First-principles data

Within r2SCAN on HSE06 geometries, vanadium incorporated on the boron sublattice in c-boron nitride (charge +1, spin 1/2, about D2d symmetry, nucleus: B with 4 N at 1.56 to 1.57 Å, 3.62 Å from the atom with the most spin, mean of 4 alike) (remark: in a test radical the isotropic part was over 25% off the all-electron value) is found to have an isotropic ¹¹B hyperfine coupling constant of 0.23 MHz and a b(¹¹B) (A∥ = a + 2b) of 0.60 MHz.